Task: estimate the r2SCAN+SOC result for hexagonal RuSnPb7 [P-6].
Answer: density of electronic states g(E) within roughly 0.4 eV on either side of the Fermi level 0.527 states/eV per atom

Q: What does DD-RSH-CAM give for Bi2Se3O10 [C2/c]?
A: The theoretical widest gap in the density of states around EF is 6.452 eV and the theoretical electronic gap between occupied and empty levels is 6.452 eV.

Task: estimate the r2SCAN+SOC result for a Nb atom occupying a Hf lattice site (Nb_Hf) in trigonal Ba3ScHf2O9 [P-3m1] (site fraction 1/4) (remark: doubtful: it includes the strain energy of another functional's geometry).
Answer: substitutional energy -0.63 eV

Task: estimate the HSE result for C substituting for N in LaZrN2 [R-3m] (1 in 14).
Answer: substitutional energy 2.46 eV